crystal, space group, system, functional, remark, density of states within about 0.2 eV of the Fermi level [states/eV per atom]
Ca3Mg2Al7, C2/m, "(100) surface, 4.6 Å film", DFT (LDA), doubtful, 0.550